First-principles data

[HSEsol] tetragonal ordered AlSb0.5As0.5 in No. 115: volume = 25.5 Å³/atom